Simulation summary

MACE-MPA-0 (machine-learned potential) run on rhombohedral LaAlO₃ (R-3c), +2.25% [11-20] uniaxial strain finished: lowest optical-branch frequency at the BZ center (negative for an imaginary mode) = 39.49 cm-1
PET-OMAD-S (machine-learned potential) run on orthorhombic PbCd₄Se₅ (Imm2) finished: volume per atom = 30.0 Å³/atom
LDA run on tetragonal Sr₂ZrRuO₆ (P4/mmm) (remark: doubtful) finished: formation energy from the elements = -3.01 eV/atom
GFN1-xTB (tight binding) run on orthorhombic In₄P₃As (Amm2) finished: lowest optical-branch frequency at the BZ center (negative for an imaginary mode) = 29.03 cm-1
PET-MAD-S 1.6 (machine-learned potential) run on LaY4N5 (R-3m) finished: Hill-averaged shear modulus GH = 108.4 GPa, modulus of elasticity (Hill average) = 260.2 GPa, elastic stiffness c11 = 288.5 GPa, elastic stiffness c12 = 73.60 GPa, elastic stiffness c13 = 72.46 GPa, elastic stiffness c33 = 289.3 GPa
LDA run on trigonal Pb₂Bi₂Se₅ (P-3m1) finished: lowest optical-branch frequency at the BZ center (negative for an imaginary mode) = 31.89 cm-1
PBE run on hexagonal Zn₂SSe (P6₃mc), ε_biax = +1% in the (0001) plane (remark: without LO-TO splitting) finished: ω_max(Γ) = 314 cm-1
PBEsol run on monoclinic MgScSe₂I (P2/m), lattice fixed to that of MgAlSe₂I finished: average nearest-neighbor distance ⟨dNN⟩ = 2.639 angstrom, mean Sc-site bond distance (CN = 4) = 2.587 angstrom